First-principles data

| crystal | case | functional | remark | average length of the stretching bonds [Å] |
|---|---|---|---|---|
| α-cristobalite SiO$_2$(101) with a single-silanol density of 4.9 nm⁻² | band of the O-H stretch of hydrogen-bonded OH bonded to Si (the lower in wavenumber of 2 such; one mode per cell) at the reacting site after the step O-SiH3* + H2O → O-SiH2(OH)* + H2 (earlier: SiH3(NiPr2) binds at O-H and loses NiPr2 as HNiPr2), 1.6 nm² cell | rev-vdW-DF2 | the product may have lower forms | 0.992 |
| Si(100)-(2×1), with one H on each dimer atom | band of the antisymmetric C-H stretch of CH3 bonded to O (the lower in wavenumber of 2 such; 2 modes per cell) at the reacting site after the step Si-H* + Si(nPr)(OMe)3 → Si-Si(nPr)(OMe)2* + MeOH, 1.2 nm² cell | rev-vdW-DF2 | the product may have lower forms | 1.105 |